Al2BaAs2 in P21/c by r2SCAN+rVV10 => static relative permittivity εr screening a point charge 17.1
Pt2UTh in Pmmn by r2SCAN => net magnetization 0.00 Bohr magnetons per atom
Bi3Pd2 in P63/mmc by r2SCAN => shear elastic modulus 18 GPa, tensile modulus 51 GPa
Sn3Ca2GeP4 in R-3m by r2SCAN => calculated density 4.42 g cm⁻³, E_hull (compound itself excluded from the hull) 29 meV atom⁻¹, cohesive energy 3.70 eV per atom
TiW2N3 in R32 by r2SCAN => net magnetization 0.00 Bohr magnetons per atom
vysotskite (PdS) in P42/m, start: HSE06 by GW (G₀W₀@HSE06) => computed E_gap 1.04 eV; vs measured: band gap 1.6 eV
IrLa5As4 in I4/m by r2SCAN+rVV10 => formation energy -1.54 eV per atom
AlNaSiTeSe3 in P1 by r2SCAN+rVV10 => formation energy -0.81 eV per atom